Formula & Space group & Case & Theory & Remark & Result \\
\hline
tetragonal rutile tin dioxide & - & point defect Cd_{Sn}, charge 0, spin 1, about D2h symmetry, nucleus: Sn with 6 O at 2.06 to 2.07 Å, 4.21 Å from the atom with the most spin, mean of 8 alike & HSE06 & - & net spin on the atom (in its Voronoi cell) 0.000 electrons \\
monoclinic hafnium oxide & - & Cu_{i}–Ba_{Hf} complex, charge 0, spin 1/2, about C1 symmetry, nucleus: Cu with 4 O at 1.90 to 1.93 Å and 2 Hf at 2.55 to 2.56 Å, part of the defect and with the most spin & DD-PBE0 on HSE06 geometries & - & net spin on the atom (in its Voronoi cell) 0.616 electrons \\
4H-silicon carbide & P63mc & Al_{Si}–Al_{Si} complex, 4H polytype, charge -1, spin 1/2, on the hexagonal site of Si and the hexagonal site of Si, about Cs symmetry, nucleus: Si with 4 C at 1.87 to 1.90 Å, 4.77 Å from the atom with the most spin, mean of 2 alike & HSE06 & - & net spin on the atom (in its Voronoi cell) 0.009 electrons; net s spin on the atom (in its PAW sphere) -0.002 electrons; net p spin on the atom (in its PAW sphere) 0.005 electrons; net d spin on the atom (in its PAW sphere) 0.006 electrons \\
β-silicon nitride & - & Ti_{Si}–C_{Si} complex, charge +1, spin 1/2, about C1 symmetry, nucleus: Si with 4 N at 1.72 to 1.73 Å, 1.72 Å from the atom with the most spin, the higher in isotropic coupling's size of 2 such & HSE06 & - & net spin on the atom (in its Voronoi cell) 0.008 electrons; net s spin on the atom (in its PAW sphere) -0.004 electrons; net p spin on the atom (in its PAW sphere) -0.006 electrons; net d spin on the atom (in its PAW sphere) 0.009 electrons \\
wurtzite gallium nitride & - & V_{N}–Sc_{Ga} complex, charge -1, spin 1, about Cs symmetry, nucleus: Ga with 4 N at 1.94 to 1.95 Å, 5.08 Å from the atom with the most spin & r²SCAN on HSE06 geometries & the ground state is unsure & net spin on the atom (in its Voronoi cell) 0.013 electrons \\
HfZrO4 & Pc & Al on Zr's site next to Y on Hf's site, polar orthorhombic phase, Hf and Zr in alternate (001) planes, charge -1, spin 1/2, about C1 symmetry, nucleus: Y with 7 O at 2.14 to 2.43 Å, part of the defect, 2.43 Å from the atom with the most spin & r²SCAN on HSE06 geometries & this charge is never the stable one & net spin on the atom (in its Voronoi cell) -0.003 electrons \\
bixbyite indium oxide & - & Zn_{In}–Si_{In} complex, charge +1, spin 1/2, on the In site with 6 O at a mean 2.19 Å and the In site with 6 O at a mean 2.19 Å, about C1 symmetry, nucleus: Si with 4 O at 1.65 to 1.68 Å, part of the defect, 2.63 Å from the atom with the most spin & HSE06 & a lower, rearranged state exists & net spin on the atom (in its Voronoi cell) -0.010 electrons; net s spin on the atom (in its PAW sphere) -0.002 electrons; net p spin on the atom (in its PAW sphere) -0.005 electrons; net d spin on the atom (in its PAW sphere) -0.001 electrons \\
diamond cubic Si & Fd-3m & In on Si's site next to Pt on Si's site, charge 0, spin 1/2, about Cs symmetry, nucleus: Si with 3 Si at 2.32 to 2.34 Å and 1 In at 2.54 Å, 6.22 Å from the atom with the most spin & PBEsol on HSE06 geometries & - & net spin on the atom (in its Voronoi cell) 0.051 electrons \\
carbon & Fd-3m & Mg_{C}–B_{C} complex, charge 0, spin 1/2, about Cs symmetry, nucleus: C with 4 C at 1.53 to 1.55 Å, 2.33 Å from the atom with the most spin & r²SCAN on HSE06 geometries & - & net spin on the atom (in its Voronoi cell) 0.037 electrons \\
diamond-cubic germanium & Fd-3m & point defect Ta_{Ge}, at the measured lattice, charge -1, spin 1, about Td symmetry, nucleus: Ge with 4 Ge at 2.44 to 2.45 Å, 4.03 Å from the atom with the most spin, mean of 12 alike & DD-PBE0 on HSE06 geometries & - & net spin on the atom (in its Voronoi cell) 0.017 electrons \\
monoclinic zirconia & - & Nb_{Zr}–F_{O} complex, charge 0, spin 1, on the O site with 3 Zr at a mean 2.09 Å, about C1 symmetry, nucleus: Zr with 7 O at 2.06 to 2.27 Å, 3.38 Å from the atom with the most spin & HSE06 & - & net spin on the atom (in its Voronoi cell) 0.009 electrons; net s spin on the atom (in its PAW sphere) 0.002 electrons; net d spin on the atom (in its PAW sphere) 0.006 electrons \\
zinc-blende gallium phosphide & F-43m & point defect Cr_{Ga}, charge -2, spin 5/2, about Td symmetry, nucleus: Ga with 4 P at 2.35 to 2.36 Å, 7.72 Å from the atom with the most spin, mean of 12 alike & PBEsol on HSE06 geometries & - & net spin on the atom (in its Voronoi cell) 0.005 electrons \\
hafnium silicate & I41/amd & Ti_{Hf}–Al_{Si} complex, charge 0, spin 1/2, about Cs symmetry, nucleus: Hf with 8 O at 2.10 to 2.41 Å, 2.41 Å from the atom with the most spin & DD-PBE0 on HSE06 geometries & - & net spin on the atom (in its Voronoi cell) -0.008 electrons \\
hexagonal lanthanum oxide & P-3m1 & N_{O}–Ge_{La} complex, charge +3, spin 1/2, on the O site with 4 La at a mean 2.39 Å, about C1 symmetry, nucleus: N with 1 O at 1.35 Å, 1 Ge at 1.91 Å and 2 La at 2.71 to 2.86 Å, part of the defect and with the most spin & r²SCAN on HSE06 geometries & - & net spin on the atom (in its Voronoi cell) 0.624 electrons \\
quartz (silica) & P3221 & point defect Os_{Si}, charge -1, spin 3/2, about C2 symmetry, nucleus: Os with 4 O at 1.93 to 1.94 Å, part of the defect and with the most spin & DD-PBE0 on HSE06 geometries & - & net spin on the atom (in its Voronoi cell) 2.336 electrons \\
C-type yttrium oxide & - & point defect Cu_{Y}, charge -1, spin 1/2, on the Y site with 6 O at a mean 2.28 Å, about C1 symmetry, nucleus: Y with 6 O at 2.24 to 2.37 Å, 3.33 Å from the atom with the most spin & DD-PBE0 on HSE06 geometries & - & net spin on the atom (in its Voronoi cell) -0.001 electrons \\
zinc-blende gallium arsenide & - & V_{Ga}–S_{As} complex, charge -1, spin 1/2, about Cs symmetry, nucleus: As with 4 Ga at 2.45 to 2.47 Å, 4.17 Å from the atom with the most spin, mean of 2 alike & DD-PBE0 on HSE06 geometries & - & net spin on the atom (in its Voronoi cell) 0.022 electrons \\
zinc-blende Si0.5Ge0.5 & - & point defect W_{Si}, an ordered alloy, charge 0, spin 1, about Td symmetry, nucleus: W with 4 Ge at 2.48 to 2.49 Å, part of the defect and with the most spin & HSE06 & - & net spin on the atom (in its Voronoi cell) 1.794 electrons; net s spin on the atom (in its PAW sphere) 0.140 electrons; net p spin on the atom (in its PAW sphere) -0.002 electrons; net d spin on the atom (in its PAW sphere) 1.387 electrons; net f spin on the atom (in its PAW sphere) -0.001 electrons \\